DFT results

[DFT-r2SCAN] ZrAl₃ (space group I4/mmm), unsupported 0.42-nm-thick nanosheet with (110) faces, made, D023, 3 atomic planes, Al termination on top and bottom (remark: this method missed its lab check on elements' work functions; partly reconstructed from the ideal cut): work function = 4.38 eV
[RPBE//r²SCAN+rVV10] Br-adsorbed Rh(100) (θ = 10.5 Br/nm², initially adsorbate-free surface), simulation cell with a 1.15 nm² cross-section parallel to the surface (remark: a rebuilt layer, which a real surface needn't reach; r2SCAN+rVV10 missed its lab check on level shifts; r2SCAN+rVV10's magnetism here may be an artefact): work function = 5.96 eV, change in surface work function compared with the surface before modification = 1.04 eV
[rev-vdW-DF2] adlayer of RuCp on Al/Ru-terminated RuAl(110), 1.77 nm² of surface per periodic cell: WF at 3.9 per nm² = 3.62 eV, mean Bader charge per adsorbate at 3.9 per nm² = -0.42 e
[DFT-r2SCAN] Pt2Si (space group I4/mmm), free-standing 1.22 nm thick (112) film, 6 atomic layers (remark: this method missed its lab check on elements' work functions): work function = 5.29 eV